Calculated properties

| crystal | space group | case | theory | remark | result | experimental value |
|---|---|---|---|---|---|---|
| orthorhombic Li3ClI2 | Imm2 | neutral V_Cl center, 30-atom cell | evGW0@r2SCAN | - | calculated widest gap near the Fermi level 2.901 eV; calculated gap between filled and empty levels 2.687 eV | - |
| tetragonal CoPtNiAl3 intermetallic | P4/mmm | - | optPBE-vdW | - | density of states within about 0.4 eV of the Fermi level 0.444 states/eV per atom | - |
| NbO-type WN | - | neutral V_W center, 48-atom cell, N-rich | MACE-MPA-0 (machine-learned potential) | - | defect formation energy 1.43 eV | - |
| W2Mo3S5Se5 | Cm | - | r2SCAN+D3(BJ) | - | hole mass (harmonic mean over directions) 0.798 m_e | - |
| Mg3ZnMo4O16 | C2 | - | DFT-PBEsol | - | calculated band gap 2.45 eV | - |
| rutile VO2 | P4_2/mnm | Se_O center, 12.5% Se | r2SCAN+rVV10 | - | density of states within about 0.4 eV of the Fermi level 0.275 states/eV per atom; spin polarisation near the Fermi level 99.46 %; net spin moment of the cell 4 μB; largest spin moment on one atom 1.114 μB | - |
| trigonal Zn3Se2Te | P3m1 | Cl_Se center (site 1 of 2), 1 in 8 | DFT-r2SCAN | - | lattice constant a 4.157 Å; lattice constant c 10.06 Å; mean distance from the doped site to its 4 nearest neighbours 2.634 Å; change in volume per atom 1.869 % | - |
| TaW3S7Se | Cm | - | GFN1-xTB (tight binding) | - | density of states within about 0.4 eV of the Fermi level 0.385 states/eV per atom | - |
| orthorhombic Fe4Co3Mn intermetallic | Pmmm | - | DFT-r2SCAN | - | calculated band gap 0.00 eV | - |
| monoclinic LuSbI6 | C2 | sheet, 3 layers | DFT (LDA) | - | electron affinity 3.84 eV | - |
| AgAlTe2 | I-42d | Ti substituting for Ag, 1 in 8 | DFT-r2SCAN | - | lattice constant a 6.393 Å; lattice constant c 12.11 Å; mean distance from the doped site to its 4 nearest neighbours 2.784 Å; change in volume per atom 0.620 % | - |
| Fe4Pt5 | I4/mmm | (110) surface, 5.7 Å film | DFT-r2SCAN | - | density of states within about 0.2 eV of the Fermi level 0.683 states/eV per atom; spin polarisation near the Fermi level -44.24 %; largest spin moment on one atom 3.460 μB | - |
| monoclinic niobium tungsten molybdenum sulfide (NbW2MoS8) | Pm | sheet, 1 layer | r2SCAN+D3(BJ) | - | energy of formation -0.99 eV per atom | - |
| triclinic ordered NbAs0.125P0.875 | P1 | neutral V_P center (site 1 of 4), 32-atom cell | DFT-HSE06 | - | calculated gap between filled and empty levels 0.000 eV | - |
| tetragonal Au3Ag12In intermetallic | P4/mmm | neutral V_Ag center (site 1 of 5), 32-atom cell, from the pure elements | DFT-r2SCAN | - | defect formation energy 0.72 eV | - |
| tetragonal Sc2Rh4ZnGa intermetallic | P4/mmm | neutral Sc_Ga center, 32-atom cell, from the pure elements | DFT-HSE06 | doubtful: it includes the strain energy of another functional's geometry | defect formation energy 0.03 eV | - |
| tetragonal Ag2Cu intermetallic | P4/nmm | Pt_Ag center (13-fold site), 1 in 16 | DFT-r2SCAN | - | density of states within about 0.4 eV of the Fermi level 0.275 states/eV per atom | - |
| tetragonal Mg11MnB4N12 | I4/mmm | middle pair | DFT-PBEsol | - | net spin moment of the cell 10 μB; largest spin moment on one atom 3.737 μB; interaction energy of the pair (negative for attraction) 0.240 eV | - |
| tetragonal calcium yttrium arsenide (CaY2As2) | P4/mbm | (100) surface, 11.6 Å film | vdW-DF-cx | doubtful: it includes the strain energy of another functional's geometry | surface energy 1.60 J/m² | - |
| rhombohedral IrNi intermetallic | R-3m | (10-10) surface, 6.1 Å film | SCAN+rVV10 | - | work function 5.21 eV | - |
| (100) tetragonal Ga3Al2N2P3 surface | I-4m2 | 3.6 Å film | vdW-DF3-opt2 | doubtful: it includes the strain energy of another functional's geometry | surface energy 0.81 J/m² | - |
| Ni3Ti-type TiPd3 | - | Re_Ti center (site 2 of 2), 1 in 12 | DFT-r2SCAN | - | lattice constant a 5.515 Å; lattice constant c 8.985 Å; mean distance from the doped site to its 12 nearest neighbours 2.772 Å; change in volume per atom 0.233 % | - |
| hexagonal Li2Ba2SbBi | P-6m2 | Ni_Li center (next to 3 Bi), 1 in 8 | DFT-r2SCAN | - | lattice constant a 4.895 Å; lattice constant c 9.379 Å; mean distance from the doped site to its 3 nearest neighbours 2.742 Å; change in volume per atom -1.324 % | - |
| trigonal strontium tantalum oxide (SrTa2O6) | P-31m | (11-20) surface, 10.6 Å film | MACE-MPA-0 (machine-learned potential) | - | surface energy 0.85 J/m² | - |
| Ti3MoCu2 | P4/mmm | - | HSEsol | - | volume 14.5 Å³ per atom | - |
| tetragonal sodium gallium oxide (NaGaO2) | I-42d | (110) surface, 5.5 Å film | DFT-HSE06 | - | mean distance to the nearest neighbour 1.893 Å; distance between the film's outermost nuclei 4.067 Å; shortest distance between two atoms 1.723 Å | - |
| rhombohedral lithium thallium titanium chloride (LiTl2TiCl6) | R-3 | (10-10) surface, 4.0 Å film | DFT-r2SCAN | - | surface energy 0.14 J/m² | - |
| monoclinic AgGaSTe | Cc | - | DFT-PBEsol | - | energy of formation -0.35 eV per atom | - |
| tetragonal Nb14VPt intermetallic | P4/mmm | neutral Pt_Nb center (site 2 of 5), 32-atom cell, from the pure elements | DFT-HSE06 | doubtful: it includes the strain energy of another functional's geometry | defect formation energy -1.88 eV | - |
| monoclinic barium tin oxide (Ba3Sn2O7) | P2/m | K_Ba center (8-fold site), 1 in 6 | DFT-r2SCAN | - | lattice constant a 4.169 Å; lattice constant b 4.071 Å; lattice constant c 11.08 Å; mean distance from the doped site to its 8 nearest neighbours 2.870 Å; change in volume per atom -2.338 % | - |
| orthorhombic copper oxide (Cu2O3) | Cmmm | Ni_Cu center (site 2 of 3), 1 in 12 | DFT-PBEsol | - | density of states within about 0.4 eV of the Fermi level 0.673 states/eV per atom; spin polarisation near the Fermi level -0.79 %; net spin moment of the cell 2.552 μB; largest spin moment on one atom 0.149 μB | - |
| monoclinic ruthenium oxide (RuO2) | C2/m | (100) surface, 6.9 Å film | DFT-PBEsol | - | work function 5.65 eV | RuO2 (P42/mnm): work function 4.95 eV (uniformly oxidised above 600 C) |